Boltzmann equation in r²SCAN, with Te's mass set to 32.1 run on Ag2BeSnTe4 [No. 82], temperature: 300, mass of: Te, mass: 32.1 finished: average lattice thermal conductivity at 300 K (BTE, r2SCAN) with the atomic mass of one element changed = 1.79 W/mK, lattice thermal conductivity along the most conductive direction at 300 K (BTE, r2SCAN, atomic mass of one element changed) = 1.85 W/mK, lowest directional κL at 300 K (r2SCAN, phonon BTE, mass of one element altered) = 1.66 W/mK, κL,max/κL,min at 300 K (r²SCAN, BTE, mass of one element modified) = 1.11, direction-averaged κL at 300 K without isotope scattering (r2SCAN phonon BTE, modified atomic mass for one element) = 1.80 W/mK, mean relative phonon linewidth at 300 K (BTE, r2SCAN, one element's mass changed) = 3.46 %
DFT-r2SCAN run on Hf2TiO6 (31-1) surface [No. 14] finished: VBM depth below vacuum = 7.1 eV
r²SCAN+rVV10 run on BaTeS3 [Pnma], (100) surface finished: surface energy = 0.4 J/m²
r²SCAN+rVV10 run on HgIn6Te4 (101) surface [No. 2] finished: surface energy = 0.4 J/m²
r²SCAN+rVV10 run on cadmium phosphorus triselenide (Cd2P2Se6) [No. 148] finished: compression modulus = 28 GPa
r²SCAN+U run on nickel metaphosphate (NiP2O6) [No. 15] (remark: without scattering by spins) finished: lattice thermal conductivity along the a axis at 300 K from the Boltzmann transport equation with r2SCAN+U = 2.13 W/mK, κ_lat,b (300 K, BTE, r²SCAN+U) = 2.80 W/mK, c-axis lattice thermal conductivity at 300 K from the Boltzmann transport equation with r2SCAN+U = 2.24 W/mK, maximum directional κL at 300 K from the r2SCAN+U phonon Boltzmann transport equation = 2.80 W/mK, κl,avg (300 K, isotopically pure, BTE, r²SCAN+U) = 2.44 W/mK
DFT-r2SCAN run on Y7ScO12 [C2/c] finished: compression modulus = 151 GPa
DFT-HSE06 run on Y2ScN3 [No. 12] finished: calculated lowest direct bandgap = 1.62 eV
r²SCAN, quasi-harmonic to first order run on Pr4CoNi [No. 26] finished: αV/3 at 300 K (r2SCAN) = 10.7 ppm/°C, average linear thermal expansion coefficient from 300 to 1000 K calculated with r2SCAN = 11.0 ppm/°C, average Grüneisen parameter at 300 K (r2SCAN) = 0.92, constant-volume thermal pressure coefficient at 300 K from the r2SCAN functional = 1.45 MPa/K
r²SCAN+rVV10 run on YMo2SbO9 [No. 15] finished: volumetric mass density = 4.58 g/cm^3, E_coh = 5.85 eV atom⁻¹
DFT-r2SCAN run on Lu3AlO6 [No. 148] finished: calculated lowest direct bandgap = 5.07 eV
DFT-r2SCAN run on ordered Cd0.2Zn0.8Se (100) surface [No. 119] finished: VBM depth below vacuum = 5.9 eV
DFT-r2SCAN run on LiBa2Sn6 [No. 164] finished: ΔHf = -0.5 eV atom⁻¹
r²SCAN+U run on Li4Co3Sn3Nb2O16 [No. 8] finished: volumetric mass density = 5.30 g/cm^3, E_compound − E_competing phases = 39 meV/atom
G₀W₀@r²SCAN, with spin-orbit coupling where it matters, at 300 K run on Ca2CdP2 [No. 36], start: r²SCAN, carriers: electrons finished: electron DOS effective mass (G0W0) = 0.20 m_0
DFT-HSE06 run on CuNiF6 [No. 148] finished: calculated band-gap energy = 1.5 eV